| crystal | symmetry | method | remark | ν$_{TO}$(Γ) [cm-1] | measured |
|---|---|---|---|---|---|
| xenotime yttrium phosphate | I4$_1$/amd | DFT (r2SCAN) | the highest polar mode's | 1055 | - |
| monoclinic potassium lutetium tungstate | - | r2SCAN+rVV10 | the highest polar mode's | 930 | - |
| MgO (magnesium oxide) | Fm$\bar{3}$m | revPBE | - | 350 | zone-centre TO phonon 401 cm⁻¹ (cubic) |
| NaCl-type barium selenide | - | PBE0 | - | 105 | zone-centre TO phonon 100 cm⁻¹ |
| cubic SrF2 | Fm-3m | vdW-DF3-opt2 | - | 220 | zone-centre TO phonon 217 cm⁻¹ (fluorite, F1u mode, infrared) |
| spinel cadmium chromite | Fd$\bar{3}$m | PBE+U | the highest polar mode's | 562 | - |
| rock-salt lead telluride | - | B3LYP | negative for an imaginary frequency, so the structure is unstable in this method | -46.7 | zone-centre TO phonon 32 cm⁻¹ |
| K$_3$SbS$_4$ (potassium thioantimonate) | Cmc2$_1$ | r2SCAN+rVV10 | the highest polar mode's | 374 | - |
| orthorhombic yttrium orthoferrite | Pnma | PBE+D3 | the highest polar mode's | 523 | - |
| tetragonal terbium phosphate | - | revPBE+D3 | the highest polar mode's | 1024 | - |
| rhombohedral antimony telluride | R$\bar{3}$m | RPBE | it relaxed far from the starting structure; the highest polar mode's | 154 | - |
| 1T-zirconium disulfide | - | DFT (PBE) | the highest polar mode's | 319 | - |
| cubic silicon pyrophosphate | Pa$\bar{3}$ | hybrid DFT (HSE06) | the highest polar mode's | 1230 | - |
| NaCl-type lithium bromide | - | AM05 | - | 157 | zone-centre TO phonon 170.9 cm⁻¹ (300 K) |
| spinel zinc chromite | - | DFT (r2SCAN) | the highest polar mode's | 608 | - |
| K$_3$GdF$_6$ | P2$_1$/c | r2SCAN+D4 | the highest polar mode's | 380 | - |